AuSn2P [R-3m], 119Sn Mössbauer spectrum
functional: DFT (r2SCAN)
isomer shift against CaSnO3 or SnO2 (Sn): 2.45 mm/s
quadrupole splitting (Sn): 0.28 mm/s
field gradient Vzz (Sn): -3.36 ×10²¹ V/m²
field gradient's asymmetry (Sn): 0.00

ordered Cs$_{1.5}$Rb$_{0.5}$KAs [P3m1]
functional: r²SCAN+rVV10
electrons per atom (filled shells, As 4s): 1.8
band centre from the valence band top (filled shells, As 4s): -8.37 eV
electrons per atom (filled shells, As 4p): 4.8
band centre from the valence band top (filled shells, As 4p): -0.38 eV

C$_4$H$_6$N$_7$NaO$_2$ [P2$_1$/c]
functional: r²SCAN+rVV10
theoretical least direct gap: 4.23 eV

Sr2NiGa3Ge4 [P-4m2]
functional: DFT (r2SCAN)
formation energy: -0.35 eV/atom

MgTi5Ga3 [P63/mcm]
functional: DFT (r2SCAN)
remark: metallic, and in good metals electrons carry most of the heat
bulk over shear modulus: 1.55
longitudinal sound speed: 6.30 km/s
transverse sound speed: 3.71 km/s
mean sound speed: 4.11 km/s
Debye temperature: 484 K
minimum lattice thermal conductivity: 1.2 W/(m K)

CaRhSn5 [P4/mmm]
functional: DFT (r2SCAN)
interband ε2 (0.5 eV): 72
interband ε2 (0.75 eV): 73
interband ε2 (1 eV): 56
interband ε2 (1.25 eV): 42
interband ε2 (1.5 eV): 36
interband ε2 (2 eV): 26

AlPd$_5$Ti [P4/mmm]
functional: DFT (r2SCAN)
mean Bader charge (Ti): 1.59 e
mean Bader charge (Pd): -0.72 e
mean Bader charge (Al): 1.99 e

Sc2ZrNi4Ge2Si2 [Immm]
functional: DFT (r2SCAN)
mean Bader charge (Sc): 1.57 e
mean Bader charge (Zr): 1.56 e
mean Bader charge (Ni): -0.53 e
mean Bader charge (Ge): -1.11 e
mean Bader charge (Si): -0.19 e

Mo$_4$O$_{24}$P$_7$ [P$\bar{1}$]
functional: r²SCAN+U
theoretical least direct gap: 1.04 eV

YPdIn [P-62m]
functional: DFT (r2SCAN)
electrons per atom (filled shells, Y 4d): 2.0
band centre from the Fermi level (filled shells, Y 4d): -2.22 eV
electrons per atom (filled shells, Pd 4d): 9.3
band centre from the Fermi level (filled shells, Pd 4d): -3.31 eV
electrons per atom (filled shells, In 5s): 1.1
band centre from the Fermi level (filled shells, In 5s): -5.81 eV

As$_2$Sb [C2/m]
functional: r²SCAN+rVV10
field gradient Vzz (Sb): -13.2 ×10²¹ V/m²
field gradient's asymmetry (Sb): 0.70
quadrupole coupling size (Sb): 173 MHz
highest NQR line (Sb): 48.1 MHz

Na$_2$Po$_5$ [C2/m]
functional: r²SCAN+rVV10
states at Fermi level with spin-orbit coupling: 0.49 per eV per atom

Ba$_2$CaGa$_2$P$_4$ [C2/m]
functional: r²SCAN+rVV10
shear modulus: 30.6 GPa
Young's modulus: 76.6 GPa
Poisson ratio: 0.25
density: 4.31 g/cm³
hydrostatic bulk modulus: 50.9 GPa
universal anisotropy index: 0.29

CaEuV2O8 [I-4m2]
functional: DFT (r2SCAN)
site moments (Eu): 5.88 μB

F$_6$LiPd [R$\bar{3}$]
functional: DFT (r2SCAN)
unscreened plasma energy of free electrons: 1.31 eV
least unscreened plasma energy over polarisations: 1.21 eV
lowest plasmon: 0.87 eV
width of clear window above plasmon: 0.28 eV
sunlight absorbed by an opaque piece: 84 %
daylight through a 10 nm film: 91 %

C$_2$GaMo$_4$Si [P$\bar{6}$m2]
functional: DFT (r2SCAN)
nearest neighbours (Mo–C): 2.10 Å
nearest neighbours (Mo–Si): 2.59 Å
nearest neighbours (Mo–Ga): 2.78 Å

CaCo2AsP [I4mm]
functional: DFT (r2SCAN)
mean interband ε2 from 800 to 2500 nm: 20

Mo5CoRh6 [Immm]
functional: DFT (r2SCAN)
mean Bader charge (Mo): 0.72 e
mean Bader charge (Co): 0.19 e
mean Bader charge (Rh): -0.63 e

InPd$_2$Sr [P6$_3$/mmc]
functional: DFT (r2SCAN)
shear modulus: 25.5 GPa
Young's modulus: 65.2 GPa
Poisson ratio: 0.28
density: 7.27 g/cm³
hydrostatic bulk modulus: 43.9 GPa
universal anisotropy index: 0.94

Al$_4$RuSr [Pmma], 99Ru Mössbauer resonance
functional: DFT (r2SCAN)
isomer shift against Ru metal (Ru): -0.21 mm/s
quadrupole coupling (Ru): 0.20 mm/s
field gradient Vzz (Ru): 2.53 ×10²¹ V/m²
field gradient's asymmetry (Ru): 0.23

LaMg$_2$Sb$_2$ [I4/mmm]
functional: r²SCAN+rVV10
states at Fermi level with spin-orbit coupling: 0.33 per eV per atom

CrF3 [Fd-3m]
functional: r²SCAN+U
energy above hull: 19 meV/atom
density: 2.75 g/cm³
experiment: CrF3 (rhombohedral, R-3c): density 3.8 g/cm³

CuIrSr$_3$ [Pmmn]
functional: DFT (r2SCAN)
interband ε2 (0.5 eV): 49
interband ε2 (0.75 eV): 30
interband ε2 (1 eV): 22
interband ε2 (1.25 eV): 14
interband ε2 (1.5 eV): 12
interband ε2 (2 eV): 13

Al$_3$CrGe$_2$Zr$_3$ [P$\bar{6}$2m]
functional: DFT (r2SCAN)
quadrupole coupling size (Cr): 3.50 MHz
highest NQR line (Cr): 1.75 MHz
field gradient Vzz (Al): -2.38 ×10²¹ V/m²
field gradient's asymmetry (Al): 0.37
quadrupole coupling size (Al): 8.44 MHz
highest NQR line (Al): 2.47 MHz

Ca$_5$In$_2$N$_4$ [Cmce]
functional: DFT (r2SCAN)
field gradient Vzz (In): 12.1 ×10²¹ V/m²
field gradient's asymmetry (In): 0.57
quadrupole coupling size (In): 227 MHz
highest NQR line (In): 36.8 MHz

HgFeCl14 [C2]
functional: r²SCAN+rVV10 shifted to the HSE06 gap
theoretical onset above band gap: 0.15 eV
onset of direct absorption at 10 per μm: 2.67 eV
direct absorption at 589 nm: 2.4 per μm
efficiency of an ideal solar cell 0.5 μm thick by direct absorption: 26.7 %

GaNbPd [I4mm]
functional: DFT (r2SCAN)
permittivity at 633 nm (ε1): 3.4
permittivity at 633 nm (ε2): 23

Cl$_2$F$_5$Fr$_3$Hg$_2$ [I4/mmm]
functional: r²SCAN+rVV10
energy above hull: 10 meV/atom
density: 7.14 g/cm³
formation energy with spin-orbit coupling: -2.121 eV/atom

La$_8$Mg [I4/mmm]
functional: DFT (r2SCAN)
reflectance (450 nm): 71 %
reflectance (550 nm): 74 %
reflectance (633 nm): 73 %
reflectance (650 nm): 73 %

Hf2TiNi9 [P4/mmm]
functional: DFT (r2SCAN)
electrons per atom (filled shells, Hf 5d): 3.3
band centre from the Fermi level (filled shells, Hf 5d): -4.01 eV
electrons per atom (filled shells, Ti 3d): 2.9
band centre from the Fermi level (filled shells, Ti 3d): -3.45 eV
electrons per atom (filled shells, Ni 3d): 8.8
band centre from the Fermi level (filled shells, Ni 3d): -2.81 eV

Ir$_2$MnNi [P4/mmm]
functional: DFT (r2SCAN)
electrons per atom (filled shells, Mn 3d): 5.6
band centre from the Fermi level (filled shells, Mn 3d): -3.01 eV
electrons per atom (filled shells, Ni 3d): 8.7
band centre from the Fermi level (filled shells, Ni 3d): -2.14 eV
electrons per atom (filled shells, Ir 5d): 8.0
band centre from the Fermi level (filled shells, Ir 5d): -3.54 eV

CrV$_6$W$_5$ [Immm]
functional: DFT (r2SCAN)
resistivity times mean free path along worst axis: 13.8 ×10⁻¹⁶ Ω m²